## (0001) A-type yttrium oxide surface (P$\bar{3}$m1), 11.6 Å film
DFT (LDA) results
remark: doubtful: it includes the strain energy of another functional's geometry
surface energy: 1.12 J/m2
experiment: Y2O3 (cubic, Ia-3): mean surface energy = 1.66 J/m² (surface enthalpy)

## (001) FeB-type titanium monoboride surface, 6.8 Å film
CHGNet 0.3.0 (machine-learned potential) results
surface energy: 2.13 J/m2